{"compound": "vanadium disilicide (VSi₂)", "space_group": "P6₂22, #180", "system": "unsupported 0.63-nm-thick nanosheet with (0001) faces, made, 3-layer slab", "method": "r2SCAN", "remark": "magnetic here, unlike the bulk, perhaps spuriously", "electronic density of states at the Fermi energy, N(EF) [states/(eV atom)]": 0.287}
{"compound": "iridium (Ir)", "space_group": "Fm3̄m, #225", "system": "unsupported 3.08-nm-thick nanosheet with (100) faces, made, 16-layer slab", "method": "r2SCAN", "electronic density of states at the Fermi energy, N(EF) [states/(eV atom)]": 0.892}
{"compound": "tantalum (Ta)", "space_group": "Im3̄m, #229", "system": "unsupported 0.66-nm-thick nanosheet with (100) faces, made, 4-layer slab", "method": "PBEsol on rescaled r2SCAN geometries", "electronic density of states at the Fermi energy, N(EF) [states/(eV atom)]": 1.33}
{"compound": "ruthenium aluminide (RuAl)", "space_group": "Pm3̄m, #221", "system": "random distribution of aluminum vacancies, c = 6.1/100 per lattice site, or 12% relative to Al sites only", "method": "r2SCAN on PBEsol geometries", "remark": "run without spin, though such a defect may be magnetic", "electronic density of states at the Fermi energy, N(EF) [states/(eV atom)]": 0.82}
{"compound": "Rh", "space_group": "Fm-3m", "system": "free-standing 1.75 nm thick (110) film, 13 atomic layers", "method": "r2SCAN", "remark": "magnetic here, unlike the bulk, perhaps spuriously; functionals differ widely on its moments", "electronic density of states at the Fermi energy, N(EF) [states/(eV atom)]": 1.22}
{"compound": "molybdenum (Mo)", "space_group": "Im3̄m, #229", "system": "unsupported 0.67-nm-thick nanosheet with (110) faces, made, 3-atomic-layer slab, ordered H adsorption on the top side at a coverage of 7.1 × 10¹⁴ atoms/cm²", "method": "PBEsol on rescaled r2SCAN geometries", "Fermi-level DOS normalized per conductor atom [states/(eV atom)]": 0.979}
{"compound": "IrAl", "space_group": "Pm3̄m, #221", "system": "freestanding nanowire (growth direction [111], diameter 1.56 nm), 74 atoms/cell, cell formula Al₃₇Ir₃₇", "method": "r2SCAN", "electronic density of states at the Fermi energy, N(EF) [states/(eV atom)]": 0.383}
{"compound": "cobalt disilicide (CoSi₂)", "space_group": "Fm3̄m, #225", "system": "randomly distributed Si_Co substitutional defects, c = 2.9/100 per lattice site, or 9% relative to Co sites only", "method": "LDA on PBEsol geometries", "electronic density of states at the Fermi energy, N(EF) [states/(eV atom)]": 0.27}
{"compound": "platinum (Pt)", "space_group": "Fm3̄m, #225", "system": "unsupported 0.23-nm-thick nanosheet with (111) faces, made, 1 ML thick", "method": "r2SCAN on rescaled PBEsol geometries", "electronic density of states at the Fermi energy, N(EF) [states/(eV atom)]": 2.02}
{"compound": "copper (Cu)", "space_group": "Fm3̄m, #225", "system": "freestanding nanowire (growth direction [110], diameter 1.02 nm), 18 atoms per unit cell", "method": "r2SCAN", "electronic density of states at the Fermi energy, N(EF) [states/(eV atom)]": 0.283}
{"compound": "nickel monoaluminide (NiAl)", "space_group": "Pm3̄m, #221", "system": "freestanding nanowire (growth direction [110], diameter 1.15 nm), 36 atoms/cell, cell formula Al₁₈Ni₁₈", "method": "r2SCAN", "remark": "magnetic here, unlike the bulk, perhaps spuriously; functionals differ widely on its moments; its moments gain little, and may vanish with more k-points", "electronic density of states at the Fermi energy, N(EF) [states/(eV atom)]": 0.611}
{"compound": "tungsten (W)", "space_group": "Im3̄m, #229", "system": "unsupported 1.12-nm-thick nanosheet with (110) faces, made, 5-layer slab", "method": "r2SCAN", "electronic density of states at the Fermi energy, N(EF) [states/(eV atom)]": 0.639}